DFT results

formula & system & functional & remark & migration barrier along the easiest direction, referenced to bulk [eV] & migration barrier in the easiest direction minus the bulk's, plus the segregation energy [eV] \\
\hline
diffusion of the Al self-interstitial along the coincidence interface of NiAl(110) with Ta-terminated WC-type TaN(0001) & coincidence-site match of 13:20 surface cells, θ = 16.1°, TaN strain 1.5%, -0.6% & r²SCAN & this method missed its lab check; an idealized interface; a path might leave an antisite behind; the defect's lowest form includes an antisite, and might come apart & 1.35 & -2.12 \\
diffusion of the pair of substitutional S and a vacancy on Al sites along the Σ3 (112)[1-10] symmetric tilt grain boundary in CsCl-type RuAl & - & RPBE & not checked against measurements; the defect's lowest form includes an antisite, and might come apart; not relaxed in its magnetic state; a lower path may exist & -0.68 & -1.15 \\